Calculations on Fe4 Pt5 (space group I4/mmm, No. 139) with r²SCAN yield a shear modulus G of 44 GPa and an elastic modulus (E) of 123 GPa.
Calculations on Cu2 Hf1 S6 Si2 (space group C2, No. 5) with r²SCAN yield a shear modulus G of 30 GPa and an elastic modulus (E) of 80 GPa.